Computed values

DFT-r2SCAN run on BaOsO3 in Pm-3m finished: wavelength of the reflectance dip = 500 nm, dip reflectivity R_dip = 8 %
DFT-r2SCAN run on TiPd8 in I4/mmm finished: wavelength of the reflectance dip = 580 nm, dip reflectivity R_dip = 64 %
DFT-r2SCAN run on Mg2RhZn in Cmcm finished: wavelength of the reflectance dip = 420 nm, dip reflectivity R_dip = 44 %
DFT-r2SCAN run on Fe2HfSn in Fm-3m finished: wavelength of the reflectance dip = 520 nm, dip reflectivity R_dip = 36 %
DFT-r2SCAN run on Mg2PtGa in P6_3/mmc finished: wavelength of the reflectance dip = 640 nm, dip reflectivity R_dip = 52 %
DFT-r2SCAN run on Sc5Ni2Ir in I4/mcm finished: wavelength of the reflectance dip = 500 nm, dip reflectivity R_dip = 45 %
DFT-r2SCAN run on PdAg2Au in P4/mmm finished: wavelength of the reflectance dip = 470 nm, dip reflectivity R_dip = 46 %
DFT-r2SCAN run on Ca2YMg5 in I4/mmm finished: wavelength of the reflectance dip = 420 nm, dip reflectivity R_dip = 57 %